First-principles data

We ran PBEsol on HSE06 geometries on a complex of calcium substituting for aluminum and gallium substituting for aluminum in AlN (charge 0, spin 1/2, about C1 symmetry, nucleus: Al with 4 N at 1.86 to 1.90 Å, 1.9 Å from the atom with the most spin) and found that its quadrupole coupling eQVzz/h of ²⁷Al is 4.92 MHz and its net spin on the atom (in its Voronoi cell) is -0.001 electrons.
When a complex of chlorine substituting for oxygen and silicon substituting for aluminum in alpha-Al2O3 (charge -1, spin 1/2, about C1 symmetry, nucleus: Al with 6 O at 1.87 to 2.21 Å, 2.48 Å from the atom with the most spin) is calculated with r²SCAN on HSE06 geometries, the quadrupole coupling eQVzz/h of ²⁷Al is 0.93 MHz and the net spin on the atom (in its Voronoi cell) is 0.046 electrons.